AgMo7 (C2/m), neutral Mo-on-Ag antisite defect (Mo_Ag), 32-site supercell by r2SCAN (remark: doubtful: the result may have an error that comes from the set-up or the analysis) => average outward displacement of the defect's nearest neighbors -0.014 Å
Cs2PbSn2Te4 (C2/m), (010) surface plane, 6.6 Å thin film by r2SCAN => surface energy σ 0.29 J/m2
Nb3Se4 (P6_3/m), (0001) surface plane, 6.9 Å thin film by MS0 (remark: doubtful: it includes the strain energy of another functional's geometry) => surface energy σ 0.97 J/m2
In5AlP4Sb2 (P1), Ge substituting for P (site 2 of 4), 1 in 8 by SG4 => theoretical electronic gap between occupied and empty levels 0.000 eV
As2Ge2Sr (R-3m), two-dimensional structure, 1 ML by HSE06 => EA 3.40 eV
GaIn2Se2Te (Cm), two-dimensional structure, 2-layer slab by LDA => theoretical smallest direct gap 0.920 eV
BaGa2Pd5 (Immm), (010) surface plane, 10.6 Å thin film by HSE06 => theoretical band gap 0.00 eV
I6Rb2Re (Fm-3m), (111) surface plane, 19.4 Å thin film by LDA (remark: not the ground state) => net magnetization 0.33 μB per atom